{"formula": "hexagonal LaCo6Ge6", "sg": "P6/mmm, No. 191", "xc": "r2SCAN", "resistivity times mean free path along worst axis [×10⁻¹⁶ Ω m²]": 54.4}
{"formula": "Ba2SrAu3", "sg": "P-3m1", "xc": "r2SCAN", "resistivity times mean free path along worst axis [×10⁻¹⁶ Ω m²]": 18.3}
{"formula": "Cr3PtN", "sg": "P-4m2", "xc": "r2SCAN", "resistivity times mean free path along worst axis [×10⁻¹⁶ Ω m²]": 33.8}
{"formula": "HgGeSe", "sg": "C2/m", "xc": "r2SCAN+rVV10", "resistivity times mean free path along worst axis [×10⁻¹⁶ Ω m²]": 165}
{"formula": "monoclinic Y5ZrN6", "sg": "C2/m, No. 12", "xc": "r2SCAN", "resistivity times mean free path along worst axis [×10⁻¹⁶ Ω m²]": 29.0}
{"formula": "ScPd4In3", "sg": "I4/mmm", "xc": "r2SCAN", "resistivity times mean free path along worst axis [×10⁻¹⁶ Ω m²]": 22.2}
{"formula": "trigonal ordered Ta0.25Nb0.75V2", "sg": "P3m1, No. 156", "xc": "r2SCAN", "resistivity times mean free path along worst axis [×10⁻¹⁶ Ω m²]": 21.4}
{"formula": "hexagonal Y5Pt3", "sg": "P63/mcm, No. 193", "xc": "r2SCAN", "resistivity times mean free path along worst axis [×10⁻¹⁶ Ω m²]": 29.8}